Calculations on a neutral Se vacancy (site 2 of 5) in Pb7SSe5Te in Cm (42-atom cell, from the pure elements) with PBEsol yield a formation energy of 2.22 eV.
Calculations on a (110)-oriented surface of Sr2MgBi2 in #36 (4.7 Å thick film) with r2SCAN+D3(BJ)-ATM yield a theoretical lowest direct bandgap of 1.280 eV.
With SevenNet-0 (machine-learned potential), we obtain for Sr3PbSb2O in #107 (remark: doubtful) a formation energy referenced to the I4mm phases of Sr4Sb2O and Pb4Sb2O of -81.63 meV atom⁻¹.
With PET-OMAD-S (machine-learned potential), we obtain for a (100)-oriented surface of YTaAl in #129 (4.1 Å thick film) a surface energy per unit area of 1.59 J m-2.